Nb4AlC3 (space group #194) by r²SCAN → electron-phonon resistivity at 300 K 42.0 micro-ohm cm [measured: resistivity 75.2 μΩ cm (Ti4AlN3 type, ceramic, 300 K, electrical conductivity)]